| Compound | Space group | Theory | Remark | Enthalpy of mixing ΔH_mix from the Amm2 end members SnGeSeTe and SnGeSeS [meV atom⁻¹] |
|---|---|---|---|---|
| orthorhombic Sn3Ge3Se3Te2S | Amm2, no. 38 | RPBE | doubtful: it includes the strain energy of another functional's geometry | 8.624 |